near-interface V_O–N defect in the o-HfO2(100)/a-SiO2 stack, d = 0.7 Å from interface 1, in the o-HfO2 region by HISS (remark: one site in one model; a lower state of another sort isn't counted; not checked against measurements) -> passivation energy referenced to molecular N2, negative when exothermic, with EF at mid-gap of orthorhombic HfO2 2.34 eV, passivation reaction energy (negative if exothermic) from NH3, releasing 3/2 H2 (Fermi level at mid-gap of orthorhombic HfO2) 3.57 eV
oxygen-vacancy–nitrogen complex near the interface of an amorphous Al2O3 film on amorphous InGaZn4O7, 6.4 Å into the a-InGaZn4O7 from interface 1 by HSE06 hybrid DFT (remark: one site in one model; a lower structure may be missing; the passivant doesn't stay bonded at the defect; a nearby site is lower; a lower state of another sort isn't counted; includes a wider rearrangement of the stack; not checked against measurements) -> energy change on passivation, atoms exchanged with N2 molecules, Fermi level at midgap of amorphous InGaZn4O7 (negative if exothermic) 1.99 eV